Computed values

crystal  space group  theory  result
hexagonal Ca-Mg-Ag compound CaMg3Ag2  No. 191  r2SCAN  interband ε2 (3 eV) 4.5; interband ε2 (5 eV) 2.8
hexagonal lithium antimonide (Li2Sb)  No. 190  r2SCAN  interband ε2 (3 eV) 4.9; interband ε2 (5 eV) 8.6
tetragonal Zr-Co-Al compound ZrCoAl5  No. 123  r2SCAN  interband ε2 (0.5 eV) 19; interband ε2 (0.75 eV) 24; interband ε2 (1 eV) 16; interband ε2 (1.25 eV) 16; interband ε2 (1.5 eV) 19; interband ε2 (2 eV) 16
tetragonal Zr-Fe-Co compound Zr3Fe2Co  No. 123  r2SCAN  interband ε2 (3 eV) 17; interband ε2 (5 eV) 12